monoclinic Hf₀.₅Zr₀.₅O₂, space group P21/c, doped with praseodymium (6.25% of cation sites) and containing 1.56% compensating oxygen vacancies, cell and ions relaxed to zero stress, single Hf₁₅Zr₁₅Pr₂O₆₃ SQS cell
functional: HSE06 on r²SCAN+rVV10 geometries
remark: not checked against measurements; 4f levels left out
calculated bandgap energy (counting any defect levels): 5.2 eV

(Si, Ce)-codoped t-Hf₀.₅Zr₀.₅O₂ (P42/nmc) with dopants on 6.25% and 6.25% of cation sites, respectively, cell and ions relaxed to zero stress, single Hf₁₄Zr₁₄Si₂Ce₂O₆₄ SQS cell
functional: r²SCAN+rVV10
remark: not checked against measurements; the tetragonal cell is distorted, and is tetragonal only on average
calculated bandgap energy (counting any defect levels): 2.4 eV

rock salt-type AlN:Ca,Ge (4.17% Ca, 4.17% Ge, relative to all cations), cell and ions relaxed to zero stress, single Al₄₄Ca₂Ge₂N₄₈ SQS cell
functional: r2SCAN
remark: the same calculation in HSE06 missed its lab check
calculated bandgap energy (counting any defect levels): 3.5 eV

perovskite BaZrO₃ supercell of 8 formula units with 1 Zr replaced by Mg and 1 O removed, stress-free P4mm cell, most stable atomic arrangement found
functional: r²SCAN+rVV10
remark: not checked against measurements; its symmetry isn't settled
calculated bandgap energy: 3.2 eV

a bilayer of GaSe-type Ga2SeTe (Se-Ga-Ga-Te from the bottom) on SnSe2 in AbC AbbA stacking, sites lettered from the bottom, anions in capitals, strained to a common lattice
functional: HSE06 on r²SCAN+rVV10 geometries
remark: not checked against measurements
calculated bandgap energy: 0.6 eV

layered hexagonal phase of AlN containing magnesium at 6.25% and molybdenum at 2.08% of the cation sites, constrained to stay flat, cell and ions relaxed to zero stress, single Al₄₄Mg₃MoN₄₈ SQS cell
functional: LDA
remark: the same calculation in HSE06 missed its lab check
calculated bandgap energy (counting any defect levels): 0.6 eV

a 6-layer stack of MoS2 in AbA BcB CaC AbA CaC AbA stacking, sites lettered from the bottom, anions in capitals
functional: HSE06 on r²SCAN+rVV10 geometries
remark: not checked against measurements
calculated bandgap energy: 1.4 eV

Ga₂SSe bilayer of GaSe-type layers in AbbA BaaB stacking, the lower layer Se-Ga-Ga-S and the upper S-Ga-Ga-Se from the bottom, atomic planes listed from the bottom, A/B/C for anions and a/b/c for cations
functional: rev-vdW-DF2 with spin-orbit coupling
remark: not checked against measurements
calculated bandgap energy: 1.7 eV

monoclinic (P21/c) Hf0.5Zr0.5O2 with Sr on 6.25% of the cation sites and W on 6.25% of the cation sites, stress-free, one quasi-random Hf14Zr14Sr2W2O64 cell
functional: HSE06 on r²SCAN+rVV10 geometries
remark: not checked against measurements
calculated bandgap energy (counting any defect levels): 3.9 eV

Al-doped antipolar orthorhombic Pbca Hf₀.₅Zr₀.₅O₂ with 12.5% Al on the cation sites and 3.12% charge-compensating O vacancies on the O sites, on a (111) polar-phase template at -2% epitaxial strain, in its own energetically favored orientation, one Hf₁₄Zr₁₄Al₄O₆₂ quasirandom configuration
functional: HSE06 on r²SCAN+rVV10 geometries
remark: not checked against measurements
calculated bandgap energy (counting any defect levels): 5.4 eV

rs-ZnS with 25 cation% Mg, cell and ions relaxed to zero stress, single Zn₃₆Mg₁₂S₄₈ SQS cell
functional: r²SCAN+rVV10
remark: the same calculation in HSE06 missed its lab check
calculated bandgap energy (counting any defect levels): 1.0 eV

polar orthorhombic ZrO₂ (space group Pca2_1) with 3.12% of the cations replaced by Sc and 1.56% of the anions replaced by Cl, 0 GPa, one Zr₃₁ScO₆₃Cl quasirandom supercell, lowest of the unconstrained ferroelectric switching paths found, 32 formula units
functional: HSE06 on r²SCAN+rVV10 geometries
remark: the saddle is unconfirmed
calculated bandgap energy (at the transition state): 5.5 eV

antipolar orthorhombic (Pbca) HfO2 with Al on 12.5% of the cation sites and W on 6.25% of the cation sites, stress-free, one quasi-random Hf26Al4W2O64 cell
functional: HSE06 on r²SCAN+rVV10 geometries
remark: not checked against measurements
calculated bandgap energy (counting any defect levels): 3.7 eV

B1-phase Zn₀.₆₇Mg₀.₃₃O with Si occupying 2.08% of the cation sites and 2.08% of the cation sites vacant for charge compensation, cell and ions relaxed to zero stress, single Zn₃₀Mg₁₆SiO₄₈ SQS cell
functional: HSE06 on r²SCAN+rVV10 geometries
remark: this method missed its lab check
calculated bandgap energy (counting any defect levels): 3.5 eV

Y,H-codoped t-HfO₂ (P42/nmc) with 3.12% Y on the cation sublattice and 1.56% H on the anion sublattice, cell and ions relaxed to zero stress, single Hf₃₁YO₆₃H SQS cell
functional: HSE06 on r²SCAN+rVV10 geometries
remark: not checked against measurements
calculated bandgap energy (counting any defect levels): 6.1 eV

Zn/Sn co-doped zinc-blende AlN (12.5% Zn and 12.5% Sn, as fractions of cation sites), cell and ions relaxed to zero stress, single Al₃₆Zn₆Sn₆N₄₈ SQS cell
functional: HSE06 on r²SCAN+rVV10 geometries
remark: this method missed its lab check
calculated bandgap energy (counting any defect levels): 2.9 eV

Ge/Ce-codoped ZrO₂ in the antipolar Pbca phase, 3.12 cation% Ge and 3.12 cation% Ce, cell and ions relaxed to zero stress, single Zr₃₀GeCeO₆₄ SQS cell
functional: r²SCAN+rVV10
remark: not checked against measurements
calculated bandgap energy (counting any defect levels): 2.4 eV

polar orthorhombic (Pca21) HfO2 with Ti on 12.5% of the cation sites, (001) film at +2% biaxial strain, one quasi-random Hf28Ti4O64 cell, lowest unconstrained path found for polarization reversal in 32 formula units
functional: HSE06 on r²SCAN+rVV10 geometries
calculated bandgap energy (at the transition state): 4.7 eV